Calculated properties

Task: estimate the r2SCAN+rVV10 result for La8Te4SeS3 (R-3m).
Answer: R(450 nm) 19 %, R(550 nm) 16 %, R(633 nm) 33 % and R(650 nm) 40 %